DFT results

- rhombohedral HfO2 (111) slab model (space group R3, No. 146, 3 cation layers, no substrate), indices referred to a 5.1 × 5.1 × 5.1 Å cell, clean surfaces, faces labeled by the as-cut polarization: r2SCAN+rVV10 (remark: not checked against measurements; the film left that phase as it relaxed, and what it became depends on the search) mean QTAIM charge of the cations in cation plane 1 from the surface at the positive end of the polarization 2.67 e, mean QTAIM charge of the cations in cation plane 2 from the surface at the positive end of the polarization 2.69 e, mean QTAIM charge of the cations in cation plane 3 from the surface at the positive end of the polarization 2.67 e
- a free-standing (-111) film of 5 cation layers cut from monoclinic (P21/c) ZrO2, with 5 H2O taken up on each face per 44 Å² cell: r2SCAN+rVV10 (remark: not checked against measurements) average cation Bader charge in cation layer 1 from the surface (averaged over both surfaces) 2.68 e, average cation Bader charge in cation layer 2 from the surface (averaged over both surfaces) 2.67 e, average cation Bader charge in cation layer 3 from the surface (averaged over both surfaces) 2.68 e
- unsupported (011) nanosheet comprising 8 cationic layers of orthorhombic Pca21-Hf0.5Zr0.5O2, polarization along c, Hf and Zr on alternating planes, (1×2) surface cell of 75 Å² with 3 OH⁻ bound to the positive side and 3 H⁺ to the negative side: r2SCAN+rVV10 (remark: not checked against measurements; it may have no barrier to the lower form; only metastable) mean QTAIM charge of the cations in cation plane 1 from the surface at the positive end of the polarization 2.61 e, mean QTAIM charge of the cations in cation plane 2 from the surface at the positive end of the polarization 2.66 e, mean QTAIM charge of the cations in cation plane 3 from the surface at the positive end of the polarization 2.66 e, mean QTAIM charge of the cations in cation plane 4 from the surface at the positive end of the polarization 2.67 e, mean QTAIM charge of the cations in cation plane 5 from the surface at the positive end of the polarization 2.67 e, mean QTAIM charge of the cations in cation plane 6 from the surface at the positive end of the polarization 2.66 e
- freestanding anatase (I41/amd) TiO2 (100) slab with 9 cation layers, pristine surface: r2SCAN+rVV10 (remark: not checked against measurements) average cation Bader charge in cation layer 1 from the surface (averaged over both surfaces) 2.28 e, average cation Bader charge in cation layer 2 from the surface (averaged over both surfaces) 2.33 e, average cation Bader charge in cation layer 3 from the surface (averaged over both surfaces) 2.37 e, average cation Bader charge in cation layer 4 from the surface (averaged over both surfaces) 2.36 e, average cation Bader charge in cation layer 5 from the surface (averaged over both surfaces) 2.37 e